Simulation summary

AM05 run on Ca2RhIr3Sn4 (P-4m2) finished: density of states within about 0.4 eV of the Fermi energy = 0.500 states/eV per atom
vdW-DF-cx run on Tl2MnBr2Cl4 (I4/mmm) (remark: doubtful: it includes the strain energy of another functional's geometry) finished: Tl2MnBr6–Tl2MnCl6 mixing energy (Fm-3m endmembers as reference) = 1.767 meV per atom
GGA-PBEsol run on Ag3AuHg4S4 (P-1) (remark: doubtful: it relaxed to a cell whose proportions differ from the given one's by over 8%) finished: polycrystalline longitudinal sound velocity = 2.126 km s⁻¹, transverse acoustic velocity vT in polycrystalline form = 0.836 km s⁻¹, θD from elastic constants = 99.37 K
GGA-PBEsol run on Zn2GeSi2O8 (P-1), neutral Si vacancy (VSi), 26 atoms per supercell, pure elements as reference (remark: doubtful: it relaxed to a cell whose proportions differ from the given one's by over 8%) finished: defect formation energy = 12.21 eV
PET-OMat-S (machine-learned potential) run on Co3Ni8 (C2/m) finished: VRH shear modulus G = 96.50 GPa, E_VRH = 248.4 GPa, Poisson's ratio νH in the Hill approximation = 0.287, polycrystalline longitudinal sound velocity = 5.976 km s⁻¹, transverse acoustic velocity vT in polycrystalline form = 3.266 km s⁻¹, θD from elastic constants = 490.8 K
r²SCAN run on Ti5ZnGa2 (I4/mmm) finished: calculated band-gap energy = 0.00 eV
DD-RSH-CAM run on Na3NbS2Se2 (Fmm2), P substitutional on Se (PSe), substituted fraction x = 1/8 finished: calculated widest gap in the density of states around EF = 1.413 eV, calculated highest occupied to lowest unoccupied eigenvalue gap = 0.908 eV, total magnetic moment per cell = 1 Bohr magnetons, largest on-site spin moment = 0.405 Bohr magnetons
WC run on Cs2NaLi2Br5 (C2/m) (remark: doubtful: it includes the strain energy of another functional's geometry) finished: formation energy from the elements = -1.77 eV per atom
MS1 run on MnBi2S4 (C2/m), neutral Bi vacancy (7-fold site), 28-atom cell, from the pure elements (remark: not the ground state; doubtful: it includes the strain energy of another functional's geometry) finished: defect formation energy = 1.70 eV
GGA-PBEsol run on ThPo2Br2 (C2/m), (001) surface, 20.2 Å thick film finished: work function φ = 4.78 eV
LDA run on NaAlSi (P4/nmm), neutral Na vacancy (VNa), 24 atoms per supercell, pure elements as reference (remark: doubtful: it includes the strain energy of another functional's geometry) finished: defect formation energy = 1.15 eV
GGA-PBEsol run on BaSbAs (P21/m), (010) surface, 8.5 Å thick film finished: surface energy σ = 0.44 J/m2
PBE0 run on SbAsSSe2 (Cm) (remark: doubtful: it includes the strain energy of another functional's geometry) finished: Sb2SSe2–As2SSe2 mixing energy (R-3m endmembers as reference) = -14.98 meV per atom
HISS+SOC run on Sc3Ru2NiSn3, thin (10-10)-oriented layer, ~13 Å thick, indexed on the ordered crystal's axes, outermost Sc replaced by Hf finished: density of states within about 0.2 eV of the Fermi energy = 0.434 states/eV per atom
SevenNet-l3i5 (machine-learned potential) run on Ag3AuS2 (C2/c), neutral Ag vacancy (VAg) (12-fold site), 24 atoms per supercell, pure elements as reference finished: defect formation energy = -0.01 eV
CAM-B3LYP run on ordered Li4OBr0.5Cl1.5 (Amm2) (remark: doubtful: it includes the strain energy of another functional's geometry) finished: Li4OBr2–Li4OCl2 mixing energy (I4/mmm endmembers as reference) = 4.269 meV per atom
r2SCAN+D3(BJ)-ATM run on LaScC (Pmmn), Sr substituting for La, 1 in 12 finished: substitution energy E_sub = 0.49 eV
GGA-PBEsol run on Fe5CoNi4 (P4/mmm), (110) surface, 7.0 Å thick film finished: work function φ = 4.77 eV
MACE-MPA-0 (machine-learned potential) run on PtAuAg2 (Pmm2) finished: VRH shear modulus G = 36.17 GPa, E_VRH = 98.95 GPa, Poisson's ratio νH in the Hill approximation = 0.368, polycrystalline longitudinal sound velocity = 3.438 km s⁻¹, transverse acoustic velocity vT in polycrystalline form = 1.571 km s⁻¹, θD from elastic constants = 204.2 K
MS1 run on Zr10AlSnSb4 (C2), neutral Sb interstitial, 32-atom cell finished: density of states within about 0.4 eV of the Fermi energy = 0.653 states/eV per atom
r²SCAN run on AlGa2N3 (Cmc21), (100) surface, 14.2 Å film finished: average nearest-neighbour interatomic distance = 1.886 Å, vertical distance between the film's topmost and bottommost nuclei = 12.55 Å, shortest interatomic distance = 1.838 Å
MACE-MPA-0+D3(BJ) (machine-learned potential) run on wurtzite-derived Zn2PN3, Pb substitutional on Zn (PbZn), substituted fraction x = 1/12 finished: substitution energy E_sub = 3.00 eV
r²SCAN run on Ti2RuZn (P4/mmm), Al substituting for Zn, 1 in 8 finished: density of states within about 0.4 eV of the Fermi energy = 0.504 states/eV per atom
r²SCAN run on RhNbO4 (I41md), (110) surface, 11.9 Å thick film finished: surface energy σ = 1.36 J/m2